Calculated properties

Q: What does PBEsol give for a single Ir adatom on Ir(110)?
A: The shortest distance to an Ir atom at the most stable adsorption site is 2.52 angstrom, the height above the topmost atom of the clean surface at the most stable adsorption site is 1.26 angstrom, the Bader charge at the lowest-energy site is -0.13 e and the size of the adatom's Hirshfeld spin moment at its lowest-energy binding site is 0.00 μ_B.

Task: estimate the r²SCAN+rVV10 result for a single Mo adatom on one layer of pseudomorphic Ir on Cu(111) (remark: the added element's arrangement is assumed).
Answer: shortest distance to an Ir atom at the most stable adsorption site 2.34 angstrom, height above the topmost atom of the clean surface at the most stable adsorption site 2.44 angstrom, Bader charge at the lowest-energy site 0.79 e and size of the adatom's Hirshfeld spin moment at its lowest-energy binding site 0.00 μ_B

Task: estimate the PBEsol result for an isolated Rh adatom on a monolayer of Ir grown pseudomorphically on Rh(111) (remark: the added element's arrangement is assumed).
Answer: shortest distance to an Ir atom at the most stable adsorption site 2.48 angstrom, height above the topmost atom of the clean surface at the most stable adsorption site 1.97 angstrom, Bader charge at the lowest-energy site 0.10 e, size of the adatom's Hirshfeld spin moment at its lowest-energy binding site 0.00 μ_B and energy of the hcp hollow relative to the fcc hollow 0.014 eV